Within RPBE, tetragonal Al2Co3Fe (space group P4/mmm) (remark: on (110)) is found to have a Cdl (RPBE) of 18.7 μF/cm² and a zero-charge potential calculated with the RPBE functional of -0.10 V.

rhombohedral Zr16Bi15AsO56 (space group R-3m) was studied in DFT-r2SCAN, where its volume equals 14.3 Å3/atom.

Within DFT-r2SCAN, monoclinic SnAg3Te3 (space group P21/c) is found to have a high-frequency dielectric constant ε∞ (r2SCAN) of 12.96.

cubic Ti2Tb2O7 (space group Fd-3m) was studied in DFT-r2SCAN (remark: 4f levels left out), where its theoretical band-gap energy equals 3.28 eV.

Within DFT-r2SCAN, orthorhombic Ir2Mo (311) (space group Cmcm) is found to have an E_surf of 3.05 J/m2.

Within r2SCAN+rVV10, orthorhombic CoYGe (space group Pnma) is found to have a volume of 17.6 Å3/atom.

Within band alignment (HSE06, as a correction to r2SCAN+rVV10), M'-type TaTmO4 (010) (remark: 4f levels left out) is found to have a HSE06 minimum band offset relative to rutile TiO2 of 0.50 eV, a VBO relative to rutile TiO2 (HSE06, positive for a VBM below that of the rutile) of 0.50 eV and an electron barrier height Φe from rutile-phase TiO2 at the lowest-energy face calculated with HSE06 of 1.81 eV.

tetragonal TaTi4C4 (001) (space group I4/m) was studied in DFT-r2SCAN (remark: on (001), N next to Ta, H to C and Ta), where its r²SCAN barrier height ΔE‡ for dissociating adsorbed NH3 equals 0.90 eV and its energy of the NH3 dissociation transition state with the r2SCAN functional equals -0.161 eV.